TiAl2 (P6222) was studied in HISS, where its calculated electronic band gap equals 0.00 eV.
Within PET-OMat-S (machine-learned potential), MnCuPtAu (Pmmm) is found to have a G_VRH of 58.31 GPa, a VRH Young's modulus of 155.3 GPa, a highest Γ-point phonon frequency of the simulation cell of 227.7 cm^-1, a ν_VRH of 0.332, an aggregate compressional wave velocity V_P of 4.045 km/s and a polycrystalline shear wave velocity of 2.028 km/s.
Within GGA-PBEsol, Ti3NiPd2Ge3 (Amm2) (under uniaxial strain of +3% in the [100] direction) (remark: without LO-TO splitting) is found to have a top zone-centre optical mode of 282 cm^-1.
Within vdW-DF3-opt1, NbPtGa (F-43m) is found to have a lowest zone-center optical phonon frequency (negative if imaginary) of 186.8 cm^-1.
Within r²SCAN, GaBAs2 (P3m1) (-1.2% biaxial strain parallel to (0001)) (remark: without LO-TO splitting) is found to have a top zone-centre optical mode of 640 cm^-1.
GeSnS3Te (P3m1) was studied in DFT-LDA, where its lowest zone-center optical phonon frequency (negative if imaginary) equals 30.99 cm^-1.
Within PBEsol+DMFT, RhIrAl2 (Fm-3m) is found to have a largest long-lived d-shell local moment in the paramagnetic state of 0.058 μ_B, a highest instantaneous on-site magnetic moment of the d electrons of 1.129 μ_B and a quasiparticle mass renormalization of 1.058.
Within HISS, HfPdAl2 (P4/mmm) (same cell size and shape as HfPdGa2) is found to have a lowest zone-center optical phonon frequency (negative if imaginary) of 115.0 cm^-1.